Calculated properties

With transition-state theory on ωB97M-V//r²SCAN+rVV10, we obtain for the reaction O-H* + Ru(EtCp)2 → O-Ru(EtCp)* + EtCpH (Ru(EtCp)2 = bis(ethylcyclopentadienyl)ruthenium) on amorphous Al2O3 with 7.2 OH per nm² (1.11 nm² cell, gas at 10 Pa) (remark: r2SCAN+rVV10 missed its lab check on sticking probabilities; includes a surface proton's move; one patch of a glass that a learned potential made; the slab has a lower form) a log10 of the net rate per site in s⁻¹, ignoring competing reactions (150 °C) of -15.5, a log10 of the net rate per site in s⁻¹, ignoring competing reactions (250 °C) of -12.8, a log10 of the net rate per site in s⁻¹, ignoring competing reactions (350 °C) of -11.1 and a log10 of the net rate per site in s⁻¹, ignoring competing reactions (450 °C) of -9.9.

With transition-state theory on r²SCAN+rVV10, we obtain for the reaction O-[C5H13O2Si]* + MoCl5 → O-MoCl4* + [C5H13O2Si]Cl at a full inhibitor layer of trimethoxy(propyl)silane (bound by Si(nPr)(OMe)3 + H* → SiC5H13O2* + CH4O; 2.0 per nm²) on amorphous TiO2 with 4.1 OH per nm² (1.46 nm² cell, gas at 10 Pa) (remark: not checked against measurements; an unconfirmed saddle; one patch of a glass that a learned potential made; with estimated vibrations) a log10 of the net rate per site in s⁻¹, ignoring competing reactions (250 °C) of -9.2, a log10 of the net rate per site in s⁻¹, ignoring competing reactions (400 °C) of -7.5 and a log10 of the net rate per site in s⁻¹, ignoring competing reactions (550 °C) of -6.4.

Calculations on the reaction [C2H3O2]* + MoOCl4 → Cl* + [C2H3O2]MoOCl3 at a full inhibitor layer of acetic acid (bound by AcOH + OH* → C2H3O2* + H2O; 3.4 per nm²) on amorphous SiO2 with 4.1 OH per nm² (1.45 nm² cell, gas at 10 Pa) with transition-state theory on HSE06-D3(BJ)//r²SCAN+rVV10 (remark: not checked against measurements; an unconfirmed saddle; one patch of a glass that a learned potential made; the slab has a lower form; with estimated vibrations) yield a log10 of the net rate per site in s⁻¹, ignoring competing reactions (250 °C) of -9.3, a log10 of the net rate per site in s⁻¹, ignoring competing reactions (400 °C) of -7.5 and a log10 of the net rate per site in s⁻¹, ignoring competing reactions (550 °C) of -6.3.

Calculations on the reaction O-H* + Hf(NMe2)4 → O-Hf(NMe2)3* + HNMe2 (Hf(NMe2)4 = tetrakis(dimethylamido)hafnium) at a full inhibitor layer of chlorotrimethylsilane (bound by SiMe3Cl + H* → SiC3H9* + HCl; 2.5 per nm²), less one molecule per cell, on amorphous HfO2 with 6.7 OH per nm² (1.19 nm² cell, gas at 10 Pa) with transition-state theory on optB88-vdW//r²SCAN+rVV10 (remark: not checked against measurements; from a constrained structure, not a true saddle; one patch of a glass that a learned potential made; with estimated vibrations) yield a log10 of the net rate per site in s⁻¹, ignoring competing reactions (150 °C) of 4.1, a log10 of the net rate per site in s⁻¹, ignoring competing reactions (250 °C) of 3.9 and a log10 of the net rate per site in s⁻¹, ignoring competing reactions (350 °C) of 2.9.

With transition-state theory on ωB97M-V//r²SCAN+rVV10, we obtain for the reaction O-[C4H12NSi]* + Zr(NMe2)4 → O-Zr(NMe2)3* + [C4H12NSi]NMe2* (Zr(NMe2)4 = tetrakis(dimethylamido)zirconium) at a full inhibitor layer of bis(dimethylamino)dimethylsilane (bound by SiMe2(NMe2)2 + H* → SiC4H12N* + C2H7N; 2.3 per nm²) on hydroxylated ZrO2(-111) in the monoclinic phase, with 4.5 bridging OH/nm² (cell footprint 1.33 nm², gas pressure set to 10 Pa) (remark: not checked against measurements; from a constrained structure, not a true saddle; the final products' energy is unknown; the reference layer relaxed to a lower form; with estimated vibrations) a log10 of the net rate per site in s⁻¹, ignoring competing reactions (150 °C) of -44.5, a log10 of the net rate per site in s⁻¹, ignoring competing reactions (250 °C) of -37.6 and a log10 of the net rate per site in s⁻¹, ignoring competing reactions (350 °C) of -32.9.

With transition-state theory on r²SCAN+rVV10, we obtain for the reaction SiH4 → SiH3* + H* on clean p(2×2)-reconstructed Si0.5Ge0.5(100) surface with asymmetric dimers (cell footprint 1.22 nm², gas pressure set to 10 Pa) (remark: this method missed its lab check on sticking probabilities; a lower path may exist; one random arrangement of the alloy) a log10 of the net rate per site in s⁻¹, ignoring competing reactions (150 °C) of 1.6, a log10 of the net rate per site in s⁻¹, ignoring competing reactions (250 °C) of 1.6, a log10 of the net rate per site in s⁻¹, ignoring competing reactions (350 °C) of 1.6 and a log10 of the net rate per site in s⁻¹, ignoring competing reactions (450 °C) of 1.6.

With transition-state theory on r²SCAN+rVV10, we obtain for the reaction Ru(EtCp)2 → C14H17Ru* + H* (by C-H scission; Ru(EtCp)2 = bis(ethylcyclopentadienyl)ruthenium) at a full inhibitor layer of acetic acid (bound by AcOH → C2H3O2* + ½ H2; 6.7 per nm²), less one molecule per cell, on clean copper (111) surface (cell footprint 1.48 nm², gas pressure set to 10 Pa) (remark: not checked against measurements; an unconfirmed saddle; assumes that the H is carried off; the inhibitors move aside, over an unknown barrier; with estimated vibrations) a log10 of the net rate per site in s⁻¹, ignoring competing reactions (150 °C) of -10.9, a log10 of the net rate per site in s⁻¹, ignoring competing reactions (250 °C) of -8.9 and a log10 of the net rate per site in s⁻¹, ignoring competing reactions (350 °C) of -7.6.

With transition-state theory on HSE06-D3(BJ)//r²SCAN+rVV10, we obtain for the reaction N-H* + Ru(EtCp)2 → N-Ru(EtCp)* + EtCpH (Ru(EtCp)2 = bis(ethylcyclopentadienyl)ruthenium) on amorphous Si2N2O surface model with NH2, OH and NH groups at respective areal densities of 1.7, 3.4 and 3.4 nm⁻² (cell footprint 1.18 nm², gas pressure set to 10 Pa) (remark: r2SCAN+rVV10 missed its lab check on sticking probabilities; an upper limit; its edge-sharing tetrahedra may be unusually reactive; one patch of a glass that a learned potential made; the slab has a lower form; with estimated vibrations) a log10 of the net rate per site in s⁻¹, ignoring competing reactions (150 °C) of -19.8, a log10 of the net rate per site in s⁻¹, ignoring competing reactions (250 °C) of -15.2, a log10 of the net rate per site in s⁻¹, ignoring competing reactions (350 °C) of -12.5 and a log10 of the net rate per site in s⁻¹, ignoring competing reactions (450 °C) of -10.9.

With transition-state theory on optB88-vdW//r²SCAN+rVV10, we obtain for the reaction [C4H9S]* + MoO2Cl2 → Cl* + [C4H9S]MoO2Cl at a full inhibitor layer of butanethiol (bound by BuSH + OH* → C4H9S* + H2O; 5.2 per nm²) on OH-terminated amorphous InGaZnO4 (6.9 OH nm⁻²) (cell footprint 1.16 nm², gas pressure set to 10 Pa) (remark: not checked against measurements; from a constrained structure, not a true saddle; one patch of a glass that a learned potential made; the slab has a lower form; the top may be a constrained point on the way into the layer; with estimated vibrations) a log10 of the net rate per site in s⁻¹, ignoring competing reactions (250 °C) of -0.7, a log10 of the net rate per site in s⁻¹, ignoring competing reactions (400 °C) of -0.6 and a log10 of the net rate per site in s⁻¹, ignoring competing reactions (550 °C) of -0.5.

With transition-state theory on optB88-vdW//r²SCAN+rVV10, we obtain for the reaction [C4H12NSi]* + Ru(tmm)(CO)3 → [C4H12NSi]Ru(tmm)(CO)2* + CO (Ru(tmm)(CO)3 = tricarbonyl(trimethylenemethane)ruthenium) at a full inhibitor layer of bis(dimethylamino)dimethylsilane (bound by SiMe2(NMe2)2 + H* → SiC4H12N* + C2H7N; 2.0 per nm²), less one molecule per cell, on β-Si3N4(0001) with 6.0 OH/nm² and 6.0 NH/nm² (cell footprint 1.50 nm², gas pressure set to 10 Pa) (remark: not checked against measurements; an unconfirmed saddle; the slab has a lower form; with estimated vibrations) a log10 of the net rate per site in s⁻¹, ignoring competing reactions (150 °C) of -19.7, a log10 of the net rate per site in s⁻¹, ignoring competing reactions (250 °C) of -16.2 and a log10 of the net rate per site in s⁻¹, ignoring competing reactions (350 °C) of -13.8.

Calculations on the reaction C6H13S* + H2O → HexSH + OH* at a full inhibitor layer of hexanethiol (bound by HexSH → C6H13S* + ½ H2; 5.7 per nm²) on clean ruthenium (0001) surface (cell footprint 1.57 nm², gas pressure set to 10 Pa) with transition-state theory on rev-vdW-DF2//r²SCAN+rVV10 (remark: r2SCAN+rVV10 missed its lab check on layers' densities and losses; a higher saddle may lie on the way; the loss may only thin the layer) yield a log10 of the net rate per site in s⁻¹, ignoring competing reactions (150 °C) of -21.3, a log10 of the net rate per site in s⁻¹, ignoring competing reactions (250 °C) of -15.8, a log10 of the net rate per site in s⁻¹, ignoring competing reactions (350 °C) of -12.1 and a log10 of the net rate per site in s⁻¹, ignoring competing reactions (450 °C) of -9.4.

With transition-state theory on optB88-vdW//r²SCAN+rVV10, we obtain for the reaction HfCp(NMe2)3 → Hf(C5H5)(NMe2)2* + NMe2* (HfCp(NMe2)3 = (cyclopentadienyl)tris(dimethylamido)hafnium) at a full inhibitor layer of trimethoxy(phenyl)silane (bound by SiPh(OMe)3 → SiC9H13O3* + ½ H2; 1.3 per nm²) on clean tungsten (110) surface (cell footprint 1.48 nm², gas pressure set to 10 Pa) (remark: not checked against measurements; from a constrained structure, not a true saddle; the final products' energy is unknown; with estimated vibrations) a log10 of the net rate per site in s⁻¹, ignoring competing reactions (150 °C) of -34.9, a log10 of the net rate per site in s⁻¹, ignoring competing reactions (250 °C) of -29.1 and a log10 of the net rate per site in s⁻¹, ignoring competing reactions (350 °C) of -25.5.

Calculations on the reaction BuNH2 → C4H10N* + H* (by N-H scission, with the H going to the surface's N; BuNH2 = butylamine) on bare TiN(100) (1.16 nm² cell, gas at 10 Pa) with transition-state theory on optB88-vdW//r²SCAN+rVV10 (remark: r2SCAN+rVV10 missed its lab check on sticking probabilities; the product can fall back, so it assumes a further step that takes 1 s) yield a log10 of the net rate per site in s⁻¹, ignoring competing reactions (150 °C) of -11.1, a log10 of the net rate per site in s⁻¹, ignoring competing reactions (250 °C) of -10.7, a log10 of the net rate per site in s⁻¹, ignoring competing reactions (350 °C) of -11.2 and a log10 of the net rate per site in s⁻¹, ignoring competing reactions (450 °C) of -11.5.

Calculations on the reaction [C5H14NSi]* + HfCl4 → Cl* + [C5H14NSi]HfCl3* at a full inhibitor layer of (dimethylamino)trimethylsilane (bound by SiMe3(NMe2) → SiC5H14N* + ½ H2; 2.0 per nm²) on bare Mo(110) (1.54 nm² cell, gas at 10 Pa) with transition-state theory on rev-vdW-DF2//r²SCAN+rVV10 (remark: not checked against measurements; the product can fall back, so it assumes a further step that takes 1 s; with estimated vibrations) yield a log10 of the net rate per site in s⁻¹, ignoring competing reactions (150 °C) of -15.6, a log10 of the net rate per site in s⁻¹, ignoring competing reactions (250 °C) of -15.2 and a log10 of the net rate per site in s⁻¹, ignoring competing reactions (350 °C) of -14.8.

Calculations on the reaction Ru(tmm)(CO)3 → Ru(tmm)(CO)2* + CO (Ru(tmm)(CO)3 = tricarbonyl(trimethylenemethane)ruthenium) at a full inhibitor layer of acetic acid (bound by AcOH + OH* → C2H3O2* + H2O; 4.1 per nm²), less one molecule per cell, on amorphous MoO3 with 4.1 OH/nm² (model of the native oxide on Mo) (cell footprint 1.46 nm², gas pressure set to 10 Pa) with transition-state theory on rev-vdW-DF2//r²SCAN+rVV10 (remark: not checked against measurements; a structure isn't fully relaxed; from a constrained structure, not a true saddle; one patch of a glass that a learned potential made; the reference layer relaxed to a lower form; the separated products may be too high; with estimated vibrations) yield a log10 of the net rate per site in s⁻¹, ignoring competing reactions (150 °C) of -15.9, a log10 of the net rate per site in s⁻¹, ignoring competing reactions (250 °C) of -12.9 and a log10 of the net rate per site in s⁻¹, ignoring competing reactions (350 °C) of -10.8.